Computed values

In2AlAsSb2 (P3m1, no. 156) (+3% equibiaxial strain in (0001)) was studied in r²SCAN, where its lowest optical phonon at the zone centre (negative if imaginary) equals 38.16 cm⁻¹. Within PET-OMat-S (machine-learned potential), Nb4Se3 (R-3m, no. 166) is found to have a lowest optical phonon at the zone centre (negative if imaginary) of -88.88 cm⁻¹. Within GGA-PBE, IrSi (P213) is found to have a lowest optical phonon at the zone centre (negative if imaginary) of 111.7 cm⁻¹. Ga3P2As (P3m1) was studied in GGA-PBEsol, where its lowest optical phonon at the zone centre (negative if imaginary) equals 62.62 cm⁻¹.